Simulation summary

At the HSE06 level, B_Al–Sc_Al in 2H-AlN (charge +1, spin 1/2, about Cs symmetry, nucleus: Al with 4 N at 1.86 to 1.89 Å, 1.89 Å from the atom with the most spin, mean of 2 alike) (remark: the isotropic part lacks core polarization) shows an isotropic ²⁷Al HFCC of -26.8 MHz and an axial part b of the aluminum-27 hyperfine interaction (A∥ = A_iso + 2b) of 1.36 MHz.